DFT results

low-density non-crystalline InGaZnO4 (mass density 5.53 g/cm³), O atom (bonded to 3 In and 1 Ga; 3.52 Å from the defect) at an O vacancy (charge 0; the missing O was bonded to 4 In; nearest metals In at 2.0 Å, In at 2.1 Å, In at 2.5 Å, In at 2.5 Å and Ga at 3.5 Å) by HSE06 on r2SCAN geometries (remark: such values missed their lab check; a learned potential made the glass) => ¹⁷O quadrupole coupling constant (C_Q) -1.97 MHz